DFT results

crystal, symmetry, theory, E_form [eV/atom]
WCuNi6, P4/mmm, r2SCAN, -0.03
Pt2NiGa, P4/mmm, r2SCAN, -0.47